Simulation summary

Task: estimate the r2SCAN on HSE06 geometries result for the N_i defect in 3C-SiC (3C polytype, charge +2, spin 1/2, about C2v symmetry, nucleus: C with 4 Si at 1.83 to 1.90 Å, 2.72 Å from the atom with the most spin, mean of 4 alike) (remark: in a test radical the isotropic part was over 25% off the all-electron value).
Answer: carbon-13 contact hyperfine coupling 8.78 MHz and ¹³C anisotropic hyperfine parameter b (A∥ = a + 2b) 2.43 MHz

Task: estimate the DD-PBE0 on HSE06 geometries result for the Cu_C defect in cubic C [Fd-3m, No. 227] (charge -1, spin 1, about C2v symmetry, nucleus: C with 4 C at 1.53 to 1.55 Å, 3.86 Å from the atom with the most spin, mean of 4 alike).
Answer: carbon-13 contact hyperfine coupling 8.32 MHz, ¹³C anisotropic hyperfine parameter b (A∥ = a + 2b) 1.14 MHz and spin density integrated over the atom's Voronoi cell 0.016 electrons